First-principles data

Calculations on C7H12O4 [C2] with r²SCAN+rVV10 yield an electron effective mass m_n* (density of states) of 8.6 m₀, an effective conduction band density of states (300 K) of 6.3e+20 per cm³, an energy separation to the next conduction band of 0.08 eV, an effective mass of holes of 6.4 m₀, a hole DOS effective mass of 5.5 m₀ and a valence band effective density of states N_v at 300 K of 3.2e+20 per cm³. Calculations on NaLi3TiSe4 [P-43m] with r²SCAN+rVV10 yield an electron effective mass m_n* (density of states) of 7.3 m₀, an effective conduction band density of states (300 K) of 4.9e+20 per cm³, an energy separation to the next conduction band of 0.00 eV, an effective mass of holes of 1.6 m₀, a hole DOS effective mass of 4.1 m₀ and a valence band effective density of states N_v at 300 K of 2.1e+20 per cm³. With r²SCAN+rVV10, we obtain for HgIn2SnI4 [C2/m] an electron effective mass m_n* (density of states) of 0.50 m₀, an effective conduction band density of states (300 K) of 9e+18 per cm³, an energy separation to the next conduction band of 0.94 eV, an effective mass of holes of 0.40 m₀, a hole DOS effective mass of 0.46 m₀ and a valence band effective density of states N_v at 300 K of 7.8e+18 per cm³. Calculations on CsIn2AcBr6 [R3] with r²SCAN+rVV10 yield an electron effective mass m_n* (density of states) of 3.6 m₀, an effective conduction band density of states (300 K) of 1.7e+20 per cm³, an energy separation to the next conduction band of 0.14 eV, an effective mass of holes of 3.0 m₀, a hole DOS effective mass of 3.2 m₀ and a valence band effective density of states N_v at 300 K of 1.4e+20 per cm³.